At the r²SCAN+D3(BJ) level, a Sn substitutional on Bi (Sn_Bi) (site 2 of 2) in Bi3Se4 (R-3m) (1/12 substitution) shows a substitutional energy of -0.6 eV. According to DFT-HSE06, a Ta substitutional on Hf (Ta_Hf) (next to 6 N) in Hf2VCN2 (P3m1) (1/8 substitution) (remark: doubtful: it includes the strain energy of another functional's geometry) has a substitutional energy of 1.5 eV. According to r²SCAN+rVV10, a Zn substitutional on Pt (Zn_Pt) in PtTe (R-3m) (1/14 substitution) has a substitutional energy of 0.9 eV. According to DFT-HSE06, a Cu substitutional on Mg (Cu_Mg) (site 2 of 3) in BaCa2Mg9 (C2/m) (1/27 substitution) (remark: doubtful: it includes the strain energy of another functional's geometry) has a substitutional energy of 0.3 eV. According to AM05, an Au substitutional on Pd (Au_Pd) in A15 V3Pd (Pm-3n) (1/8 substitution) (remark: doubtful: it includes the strain energy of another functional's geometry) has a substitutional energy of 0.3 eV. According to AM05, Si substituting for Li in ferroelectric LiNbO3 (R3c) (1 in 8) (remark: doubtful: it includes the strain energy of another functional's geometry) has a substitutional energy of 2.4 eV. At the DFT-r2SCAN level, a Zn substitutional on Si (Zn_Si) in Cu5Si2S7 (P1) (1/4 substitution) shows a substitutional energy of 0.6 eV. At the rev-vdW-DF2 level, Zn substituting for In (next to 1 In and 3 Te) in In2TeSe (P-6m2) (1 in 16) shows a substitutional energy of 0.4 eV. At the N12 level, a Lu substitutional on Y (Lu_Y) in ThSi2-type YSi2 (I41/amd) (1/10 substitution) shows a substitutional energy of 0.3 eV. According to optPBE-vdW, an Au substitutional on Pd (Au_Pd) (12-fold site) in Pd7SnP2 (Fmmm) (1/21 substitution) has a substitutional energy of 0.8 eV. According to DFT-HSE06, a Pd substitutional on Ni (Pd_Ni) in CoNi2CuAl4 (R-3m) (1/8 substitution) has a substitutional energy of -0.4 eV. According to vdW-DF, Si substituting for As in La2Ir4AsP3 (P-4m2) (1 in 4) (remark: doubtful: it includes the strain energy of another functional's geometry) has a substitutional energy of -1.0 eV. At the DFT-r2SCAN level, a N substitutional on As (N_As) (6-fold site) in WAs2 (C2/m) (1/24 substitution) shows a substitutional energy of 1.3 eV. According to SOGGA, a Zr substitutional on Mn (Zr_Mn) in MnB (Cmcm) (1/12 substitution) (remark: doubtful: it includes the strain energy of another functional's geometry) has a substitutional energy of 1.3 eV. According to DFT-r2SCAN, Pb substituting for Si in Sc5Si3 (P63/mcm) (1 in 12) has a substitutional energy of 0.9 eV. According to DFT-HSE06, a B substitutional on N (B_N) in Sr3MnN3 (P63/m) (1/12 substitution) (remark: doubtful: it includes the strain energy of another functional's geometry) has a substitutional energy of 2.9 eV. According to PET-OMAD-S (machine-learned potential), an Y substitutional on Sn (Y_Sn) in kesterite-type Cu2ZnSnSe4 (1/4 substitution) has a substitutional energy of -2.6 eV. According to DFT-HSE06, a Ni substitutional on Al (Ni_Al) in purple plague (AuAl2) (1/16 substitution) (remark: doubtful: it includes the strain energy of another functional's geometry) has a substitutional energy of 1.5 eV. According to optB88-vdW, a Co substitutional (Co_Al) in hcp Al (1/36 substitution) (remark: doubtful: it includes the strain energy of another functional's geometry) has a substitutional energy of -0.4 eV. At the PET-OMat-S (machine-learned potential) level, a Mg substitutional on Co (Mg_Co) in Co3Si (P63/mmc) (1/18 substitution) shows a substitutional energy of 0.7 eV. At the DFT-HSE06 level, a Te substitutional on Se (Te_Se) in NiAs-type TiSe (1/18 substitution) shows a substitutional energy of 1.3 eV. At the HSE06+D3(BJ) level, a Cl substitutional on Se (Cl_Se) (site 2 of 6) in HfZrTaSe6 (P3m1) (1/24 substitution) (remark: doubtful: it includes the strain energy of another functional's geometry) shows a substitutional energy of -0.3 eV. According to PET-MAD-S 1.6 (machine-learned potential), a Sb substitutional on Ti (Sb_Ti) in B11 TiAg (P4/nmm) (1/16 substitution) has a substitutional energy of -0.2 eV. At the SCAN+rVV10 level, a Ta substitutional on In (Ta_In) in rock-salt InP (1/16 substitution) (remark: doubtful: it includes the strain energy of another functional's geometry) shows a substitutional energy of -0.6 eV.